Simulation summary

Calculations on rhombohedral ordered Sr₀.₅Ca₀.₅In₂O₄ (space group #160) with HSE06 yield a calculated smallest valence-to-conduction band separation at the same k-point of 2.24 eV and a calculated electronic band gap E_g with SOC included of 2.22 eV. Calculations on Sr2NiF8 (space group C2/m) with HSE06 yield a calculated smallest valence-to-conduction band separation at the same k-point of 3.14 eV and a calculated electronic band gap E_g with SOC included of 3.14 eV. With HSE06, we obtain for rhombohedral YAg(SO₄)₂ (space group #148) a calculated smallest valence-to-conduction band separation at the same k-point of 5.81 eV, a calculated electronic band gap E_g with SOC included of 5.61 eV and a calculated direct band gap with SOC of 5.67 eV. Calculations on monoclinic RbKSe₅ (space group #8) with r²SCAN+rVV10 yield a calculated smallest valence-to-conduction band separation at the same k-point of 1.32 eV. Calculations on Bi2O(PO4) (space group C2/c) with HSE06 yield a calculated smallest valence-to-conduction band separation at the same k-point of 2.39 eV, a calculated electronic band gap E_g with SOC included of 2.13 eV and a calculated direct band gap with SOC of 2.16 eV. With HSE06, we obtain for rhombohedral Pm₆US₁₂ (space group #148) (remark: 4f levels left out) a calculated smallest valence-to-conduction band separation at the same k-point of 2.04 eV, a calculated electronic band gap E_g with SOC included of 1.84 eV and a calculated direct band gap with SOC of 1.86 eV. With HSE06, we obtain for monoclinic Ba₃S₄Br₂ (space group #15) a calculated smallest valence-to-conduction band separation at the same k-point of 3.45 eV and a calculated electronic band gap E_g with SOC included of 3.29 eV. Calculations on Cu2FeTi3S8 (space group R-3m) with HSE06 yield a calculated smallest valence-to-conduction band separation at the same k-point of 0.21 eV. Calculations on rhombohedral ordered In₀.₅Al₀.₅As (space group #160) with GW (G0W0 from r²SCAN) yield a calculated smallest valence-to-conduction band separation at the same k-point of 1.56 eV, a quasiparticle weight at the valence band maximum of 0.77, a quasiparticle residue at the bottom of the conduction band of 0.79, a calculated electronic band gap E_g with SOC included of 1.46 eV and a calculated direct band gap with SOC of 1.46 eV. With HSE06, we obtain for monoclinic Rb₂SnSbH (space group #11) a calculated smallest valence-to-conduction band separation at the same k-point of 0.93 eV, a calculated electronic band gap E_g with SOC included of 0.89 eV and a calculated direct band gap with SOC of 0.89 eV. Calculations on tetragonal BaMn₂(PO₄)₂ (space group #142) with HSE06 yield a calculated smallest valence-to-conduction band separation at the same k-point of 5.42 eV. With HSE06, we obtain for orthorhombic RbKNaF₄ (space group #36) a calculated smallest valence-to-conduction band separation at the same k-point of 2.21 eV. With HSE06, we obtain for stannite-type Cu₂CoSiS₄ a calculated smallest valence-to-conduction band separation at the same k-point of 2.29 eV. With HSE06, we obtain for LaLu3S6 (space group P21/m) a calculated smallest valence-to-conduction band separation at the same k-point of 1.78 eV and a calculated electronic band gap E_g with SOC included of 1.77 eV. With HSE06, we obtain for rhombohedral PrSI (space group #166) (remark: 4f levels left out) a calculated smallest valence-to-conduction band separation at the same k-point of 3.60 eV, a calculated electronic band gap E_g with SOC included of 3.18 eV and a calculated direct band gap with SOC of 3.50 eV. With HSE06, we obtain for C13H14N4O4 (space group P-1) a calculated smallest valence-to-conduction band separation at the same k-point of 2.56 eV and a calculated electronic band gap E_g with SOC included of 2.52 eV. Calculations on Tb7RhBr12 (space group R-3) with HSE06 (remark: 4f levels left out) yield a calculated smallest valence-to-conduction band separation at the same k-point of 0.48 eV. Calculations on triclinic H₃BO₃ with HSE06 yield a calculated smallest valence-to-conduction band separation at the same k-point of 8.24 eV and a calculated electronic band gap E_g with SOC included of 8.18 eV. Calculations on trigonal BaMgCdBr₆ (space group #163) with HSE06 yield a calculated smallest valence-to-conduction band separation at the same k-point of 4.77 eV, a calculated electronic band gap E_g with SOC included of 4.63 eV and a calculated direct band gap with SOC of 4.63 eV. With HSE06, we obtain for Tl2MnFeCl6 (space group C2/m) a calculated smallest valence-to-conduction band separation at the same k-point of 3.51 eV and a calculated electronic band gap E_g with SOC included of 3.46 eV. With HSE06, we obtain for monoclinic C₁₃H₁₃N₃OS (space group #4) a calculated smallest valence-to-conduction band separation at the same k-point of 2.93 eV and a calculated electronic band gap E_g with SOC included of 2.93 eV. Calculations on orthorhombic MgH₂ (space group #61) with HSE06 yield a calculated smallest valence-to-conduction band separation at the same k-point of 2.95 eV and a calculated electronic band gap E_g with SOC included of 2.95 eV. With HSE06, we obtain for tetragonal Cs₂HgFeBr₆ (space group #139) a calculated smallest valence-to-conduction band separation at the same k-point of 2.07 eV and a calculated electronic band gap E_g with SOC included of 1.87 eV. Calculations on monoclinic Na₂NpO₂Cl₄ (space group #12) with HSE06 yield a calculated smallest valence-to-conduction band separation at the same k-point of 3.42 eV.